At the r2SCAN level, Ti₃Pd₂Cu₂As₄ (space group #6) shows a ⟨V_Bader⟩(Ti) of 10.7 Å3, a ⟨V_Bader⟩(Pd) of 17.9 Å3, a ⟨V_Bader⟩(Cu) of 12.8 Å3 and a ⟨V_Bader⟩(As) of 21.1 Å3. According to r²SCAN+rVV10, La3ScS6 (space group R-3) has a Bader partial charge averaged over La sites of 1.95 e, a Bader partial charge averaged over Sc sites of 1.90 e and a Bader partial charge averaged over S sites of -1.29 e. At the HSE06 level, BaTh2S5 (space group P21/c) shows a calculated VBM–CBM gap of 2.58 eV. According to r2SCAN, BaPd₃Al₂ (space group #191) has a bulk modulus B0 of 98 GPa. According to r2SCAN, Ra₂GdOsO₆ (space group #225) has an EFG Vzz (O) of 5.41 ×10²¹ V/m², a (Vxx − Vyy)/Vzz at the O site of 0.00, a magnitude of CQ(O) of 3.35 MHz and a max. NQR freq. (O) of 1.01 MHz. According to r²SCAN+rVV10, LaGdCl₃ (space group #12) has a heat of formation of -2.22 eV/atom. At the r2SCAN level, MgRuRhSb (space group #216) shows a λ_dip (reflectance) of 460 nm and a reflectance at the dip of 40 %. According to r2SCAN, Nb₅Al (space group #65) has a shear modulus G of 51.2 GPa, a modulus of elasticity of 139 GPa, a Poisson's ratio (μ) of 0.36, a volumetric mass density of 7.71 g/cc, a K of 167 GPa and an elastic anisotropy index Aᵁ of 0.34. At the r2SCAN level, YPd₇Zn₅ (space group #44) shows a Bader partial charge averaged over Y sites of 1.84 e, a Bader partial charge averaged over Pd sites of -0.48 e and a Bader partial charge averaged over Zn sites of 0.30 e. According to r²SCAN+U, KMnAlF₆ (space group #62) has a ⟨V_Bader⟩(K) of 20.9 Å3, a ⟨V_Bader⟩(Mn) of 9.8 Å3, a ⟨V_Bader⟩(Al) of 3.0 Å3 and a ⟨V_Bader⟩(F) of 14.4 Å3. According to r2SCAN, Fe₂CoAl (space group #99) has a density of states at the Fermi level of 0.69 per eV per atom. According to r2SCAN, Rb₂UO₂Cl₄·2H₂O (space group #2) has an EFG Vzz (Rb) of 3.01 ×10²¹ V/m², a (Vxx − Vyy)/Vzz at the Rb site of 0.43, a magnitude of CQ(Rb) of 9.73 MHz, a max. NQR freq. (Rb) of 5.01 MHz, an EFG Vzz (U) of 72.9 ×10²¹ V/m² and a (Vxx − Vyy)/Vzz at the U site of 0.05.